First-principles data

Q: What does r2SCAN+rVV10 give for La₂Sb (I4/mmm, no. 139) (remark: the magnetic order is undecided)?
A: The net moment is 0.3 μB per atom.

Task: estimate the r²SCAN result for RuIr₇ (Fm-3m, no. 225).
Answer: net moment 0.0 μB per atom

Task: estimate the r2SCAN+rVV10 result for ordered Cd₀.₂Zn₀.₈Te₀.₈S₀.₂ (I-4, no. 82).
Answer: net moment 0.0 μB per atom

Q: What does PBE0 give for Ba16Hf7WO32 (P4/mmm) (remark: the magnetic order is undecided)?
A: The net moment is 0.0 μB per atom.

Q: What does r²SCAN give for TaIrSi (Pnma)?
A: The net moment is 0.0 μB per atom.

Q: What does PBEsol give for Ca₃TeO₆ (R-3, no. 148)?
A: The net moment is 0.0 μB per atom.

Task: estimate the r²SCAN result for In12Ga4Ir2O15 (Pnn2).
Answer: net moment 0.0 μB per atom

Q: What does r²SCAN give for K2Cu2ZrS4 (C2/m)?
A: The net moment is 0.0 μB per atom.

Q: What does rev-vdW-DF2 give for InGeSe₃ (P-31m, no. 162)?
A: The net moment is 0.0 μB per atom.

Task: estimate the r2SCANh result for Ca₃AsN (Pnma, no. 62).
Answer: net moment 0.0 μB per atom

Q: What does r²SCAN give for Cd₄OF₆ (P4₂/nmc, no. 137)?
A: The net moment is 0.0 μB per atom.

Q: What does r2SCAN+rVV10 give for CdAsP (I2₁2₁2₁, no. 24)?
A: The net moment is 0.0 μB per atom.

Q: What does r2SCAN+rVV10 give for MgMnTe₂ (Pna2₁, no. 33)?
A: The net moment is 0.0 μB per atom.

Q: What does HSE06 give for CaBi₂Se₄ (P2/m, no. 10)?
A: The net moment is 0.0 μB per atom.

Task: estimate the r2SCAN+rVV10 result for Ca4IrO6 (R-3c) (remark: the magnetic order is undecided).
Answer: net moment 0.1 μB per atom

Q: What does PBEsol give for Ho₂GaSi (P2₁/m, no. 11) (remark: 4f moments left out)?
A: The net moment is 0.0 μB per atom.

Q: What does r²SCAN give for Zr₂CoNi (Amm2, no. 38)?
A: The net moment is 0.0 μB per atom.

Q: What does r²SCAN give for delta-Gd₂Si₂O₇ (Pnma, no. 62) (remark: the magnetic order is undecided)?
A: The net moment is 0.0 μB per atom.

Q: What does r2SCAN+rVV10 give for Ba₂BiNbO₆ (R-3, no. 148)?
A: The net moment is 0.0 μB per atom.

Task: estimate the r2SCAN+rVV10 result for chalcopyrite AgInS₂.
Answer: net moment 0.0 μB per atom

Q: What does r2SCAN+rVV10 give for SnSe₅ (C2/m, no. 12)?
A: The net moment is 0.0 μB per atom.

Q: What does HSE06 give for CaHfO₃ (R3c, no. 161)?
A: The net moment is 0.0 μB per atom.

Task: estimate the r2SCANh result for CaNb₂O₄ (Pbcm, no. 57).
Answer: net moment 0.0 μB per atom

Task: estimate the r²SCAN result for CaRh6Ge4 (P-6m2).
Answer: net moment 0.0 μB per atom